DFT results

trigonal PtTeSe [P3̄m1] by optB86b-vdW -> density 9.74 g cm⁻³, total DOS at the Fermi energy 0.371 per eV per atom
hexagonal Ta₂Al₃C₄ [P6₃/mmc] by DFT (PBE) -> density 8.02 g cm⁻³, energy above the lowest-energy combination of other phases 66 meV per atom, cohesive energy (E_coh) 6.69 eV per atom, total DOS at the Fermi energy 0.14 per eV per atom